DFT results

* AlGeP [#156], substitutional Pb impurity at the Ge site (next to 1 Al and 3 Ge), 1 in 8: LDA (remark: doubtful: it includes the strain energy of another functional's geometry) energy of substitution 1.23 eV
* RuRhAl₂ [#225], neutral missing Rh atom, 32-atom cell, from the pure elements: r2SCAN-L (remark: doubtful: it includes the strain energy of another functional's geometry) energy of formation 2.83 eV
* Pb₄SnSTe₄(010) surface [#8], 4.6 Å film: r2SCAN VBM depth below vacuum 4.85 eV
* IrZn8, (100) film, about 8 Å thick ({110} on the underlying cubic axes), with Ag for the outermost Zn: HISS+SOC calculated VBM–CBM gap 0.00 eV
* IrPTe(010) surface [#29], 18.2 Å film: HISS (remark: doubtful: it includes the strain energy of another functional's geometry) E_surf 0.99 J m-2
* Ba₂Ag₆In [#164]: PET-MAD-S 1.6 (machine-learned potential) enthalpy of formation -0.20 eV atom⁻¹
* MgLaSb₂ [#129], neutral Mg on the Sb site (8-fold site), 32-atom cell: r2SCAN mean outward relaxation of the nearest neighbours around the defect -0.015 Å, displacement d_max of the most displaced host atom 0.147 Å
* MnAu₆Ag₂ [#12]: PBEsol enthalpy of formation -0.05 eV atom⁻¹